Simulation summary

- In3NAs2 (P3m1), sulfur dopant on a nitrogen site, site fraction 1/4: revTPSS density of states within about 0.4 eV of the Fermi level 0.112 states/eV per atom
- rhenium(VI) oxide (P6_322), niobium dopant on a rhenium site, biaxial ε∥ = +1.5% on (0001), doping level 1/6: PBE+U density of states within about 0.4 eV of the Fermi level 0.253 states/eV per atom
- Ti2Nb2CN3 (I4/mmm): DFT (LDA) density of states within about 0.4 eV of the Fermi level 0.411 states/eV per atom, energy of mixing from TiNbN2 and TiNbC2 in the P4/mmm structure -26.15 meV/atom
- silicon ditelluride, indium dopant on a silicon site in a sheet, dopant: In, 14.3%: DFT (LDA) density of states within about 0.4 eV of the Fermi level 0.489 states/eV per atom